Crystal  System  Theory  Remark  Surface stress along the cell's 7.19 Å edge (positive if tensile) [N/m]  Surface stress perpendicular to the cell's 7.19 Å edge (positive if tensile) [N/m]  Magnitude of the shear surface stress along the cell's 7.19 Å edge [N/m]
t-ZrO2 (101) slab in vacuum (P42/nmc, 2 cation layers)  H2O adsorbed on both surfaces at 4 per 45 Å² each, indexed to lattice parameters 3.6, 3.6 and 5.2 Å  r²SCAN+rVV10  not checked against measurements  -1.01  1.18  0.00